m-HfO2, nearest-neighbor F_i–Ti_Hf pair, lowest-energy structure taken separately for each charge
functional: r2SCAN meta-GGA
remark: the pair may not be bound; the supercell may bias an open shell's anisotropy; not checked against measurements
slope of defect formation energy vs. (001) biaxial tensile strain, charge state -3, Fermi level at VBM: -69 meV/%
strain coefficient of the formation energy for uniaxial stress along [100], tension positive, charge state q = -3, EF = VBM: -116 meV/%

beta-Ga2O3 (C2/m), Mg on Ga's site, in its lowest form at each charge
functional: HSE06 hybrid DFT
remark: the supercell may bias an open shell's anisotropy; not checked against measurements
slope of defect formation energy vs. (001) biaxial tensile strain, charge state +1, Fermi level at VBM: -151 meV/%
strain coefficient of the formation energy for uniaxial stress along [100], tension positive, charge state q = +1, EF = VBM: -59 meV/%

Si, nearest-neighbor V_Si–Zn_Si pair, lowest-energy structure taken separately for each charge
functional: HSE06 hybrid DFT
remark: the spin is unsure
slope of defect formation energy vs. (001) biaxial tensile strain, charge state -2, Fermi level at VBM: 91 meV/%
rate of change of the formation energy with uniaxial-stress tensile strain along [110], q = -2, Fermi energy at the valence band edge, lowest value over orientations: 11 meV/%
max. dE_f/dε over orientations (uniaxial stress ∥ [110], tensile ε > 0, q = -2, EF = E_VBM): 74 meV/%

A-type La2O3, Ti_La, lowest-energy structure taken separately for each charge
functional: r2SCAN meta-GGA
remark: the supercell may bias an open shell's anisotropy; not checked against measurements
slope of the defect formation energy versus biaxial strain in the (001) plane (tensile positive) for charge state 0: 141 meV/%
rate of change of the formation energy with uniaxial-stress tensile strain along [100], q = 0, lowest value over orientations: 21 meV/%
maximum ∂E_form/∂ε over orientations, uniaxial tension along [100] with lateral relaxation, charge state 0: 30 meV/%

HfZrO4 (Pc, No. 7), Co_Hf, chemically ordered alloy, most stable configuration at every charge state
functional: r2SCAN meta-GGA
remark: the supercell may bias an open shell's anisotropy; not checked against measurements
slope of defect formation energy vs. (001) biaxial tensile strain, charge state -2, Fermi level at VBM: -15 meV/%
strain coefficient of the formation energy for uniaxial stress along [100], tension positive, charge state q = -2, EF = VBM: 35 meV/%

monoclinic ZrO2 (P21/c), Ru on Zr's site, in its lowest form at each charge
functional: DD-r2SCAN
remark: the supercell may bias an open shell's anisotropy; not checked against measurements
slope of defect formation energy vs. (001) biaxial tensile strain, charge state +1, Fermi level at VBM: 170 meV/%
strain coefficient of the formation energy for uniaxial stress along [100], tension positive, charge state q = +1, EF = VBM: 48 meV/%

sinoite (Si2N2O), V_O, lowest-energy structure taken separately for each charge
functional: HSE06 hybrid DFT
remark: the supercell may bias an open shell's anisotropy; not checked against measurements
slope of defect formation energy vs. (001) biaxial tensile strain, charge state -1, Fermi level at VBM: 174 meV/%
strain coefficient of the formation energy for uniaxial stress along [100], tension positive, charge state q = -1, EF = VBM: 134 meV/%

rutile GeO2 (P42/mnm), Ru on Ge's site, in its lowest form at each charge
functional: HSE06 hybrid DFT
remark: the supercell may bias an open shell's anisotropy; not checked against measurements
slope of defect formation energy vs. (001) biaxial tensile strain, charge state +1, Fermi level at VBM: -65 meV/%
strain coefficient of the formation energy for uniaxial stress along [100], tension positive, charge state q = +1, EF = VBM: -18 meV/%

MgO (Fm-3m), Na on Mg's site next to a vacancy of O, in its lowest form at each charge
functional: DD-r2SCAN
remark: the supercell may bias an open shell's anisotropy; not checked against measurements
min. slope of formation energy vs. (001) biaxial tensile strain across orientational variants of the defect, charge 0: -133 meV/%
maximum dE_f/dε over defect orientations for biaxial tensile strain in the (001) plane, charge state 0: -71 meV/%
rate of change of the formation energy with uniaxial-stress tensile strain along [110], q = 0, lowest value over orientations: -62 meV/%
maximum ∂E_form/∂ε over orientations, uniaxial tension along [110] with lateral relaxation, charge state 0: -33 meV/%

HfSiO4 (I41/amd), vacancy of Hf next to a vacancy of O, in its lowest form at each charge
functional: DD-r2SCAN
remark: the supercell may bias an open shell's anisotropy; not checked against measurements
slope of defect formation energy vs. (001) biaxial tensile strain, charge state -3, Fermi level at VBM: -92 meV/%
rate of change of the formation energy with uniaxial-stress tensile strain along [100], q = -3, Fermi energy at the valence band edge, lowest value over orientations: -56 meV/%
max. dE_f/dε over orientations (uniaxial stress ∥ [100], tensile ε > 0, q = -3, EF = E_VBM): -32 meV/%

low quartz (SiO2), Re_Si, lowest-energy structure taken separately for each charge
functional: r2SCAN meta-GGA
remark: the supercell may bias an open shell's anisotropy; not checked against measurements
slope of defect formation energy vs. (001) biaxial tensile strain, charge state +1, Fermi level at VBM: -7 meV/%
rate of change of the formation energy with uniaxial-stress tensile strain along [100], q = +1, Fermi energy at the valence band edge, lowest value over orientations: -11 meV/%
max. dE_f/dε over orientations (uniaxial stress ∥ [100], tensile ε > 0, q = +1, EF = E_VBM): 13 meV/%

InGaZnO4 (P2/m), Zn on In's site, with its cations ordered, in its lowest form at each charge
functional: HSEsol
remark: the supercell may bias an open shell's anisotropy; not checked against measurements
slope of the defect formation energy versus biaxial strain in the (001) plane (tensile positive) for charge state 0: 104 meV/%
strain derivative of the defect formation energy under uniaxial tension along [100], charge state 0: 16 meV/%

β-Si3N4, nearest-neighbor O_i–O_i pair, lowest-energy structure taken separately for each charge
functional: r2SCAN meta-GGA
remark: the supercell may bias an open shell's anisotropy; not checked against measurements
slope of defect formation energy vs. (001) biaxial tensile strain, charge state -1, Fermi level at VBM: -319 meV/%
rate of change of the formation energy with uniaxial-stress tensile strain along [100], q = -1, Fermi energy at the valence band edge, lowest value over orientations: -153 meV/%
max. dE_f/dε over orientations (uniaxial stress ∥ [100], tensile ε > 0, q = -1, EF = E_VBM): -39 meV/%

cubic Y2O3 (Ia-3), F on O's site next to F on O's site, in its lowest form at each charge
functional: HSE06 hybrid DFT
remark: the supercell may bias an open shell's anisotropy; not checked against measurements
(dE_f/dε_∥)_min over orientations, (001) biaxial strain, tension positive, q = -1, EF = E_VBM: -112 meV/%
max. slope of formation energy vs. (001) biaxial tensile strain across orientational variants of the defect, q = -1, EF = VBM: -77 meV/%
rate of change of the formation energy with uniaxial-stress tensile strain along [110], q = -1, Fermi energy at the valence band edge, lowest value over orientations: -54 meV/%
max. dE_f/dε over orientations (uniaxial stress ∥ [110], tensile ε > 0, q = -1, EF = E_VBM): -21 meV/%

cubic In2O3, nearest-neighbor N_O–N_O pair, lowest-energy structure taken separately for each charge
functional: r2SCAN meta-GGA
remark: the supercell may bias an open shell's anisotropy; not checked against measurements
(dE_f/dε_∥)_min over orientations, (001) biaxial strain, tension positive, q = +3, EF = E_VBM: -185 meV/%
max. slope of formation energy vs. (001) biaxial tensile strain across orientational variants of the defect, q = +3, EF = VBM: -101 meV/%
rate of change of the formation energy with uniaxial-stress tensile strain along [110], q = +3, Fermi energy at the valence band edge, lowest value over orientations: -68 meV/%
max. dE_f/dε over orientations (uniaxial stress ∥ [110], tensile ε > 0, q = +3, EF = E_VBM): -1 meV/%

alpha-Al2O3 (R-3c), P on Al's site, in its lowest form at each charge
functional: HSE06 hybrid DFT
remark: the supercell may bias an open shell's anisotropy; not checked against measurements
slope of defect formation energy vs. (001) biaxial tensile strain, charge state -1, Fermi level at VBM: -386 meV/%
strain coefficient of the formation energy for uniaxial stress along [100], tension positive, charge state q = -1, EF = VBM: -135 meV/%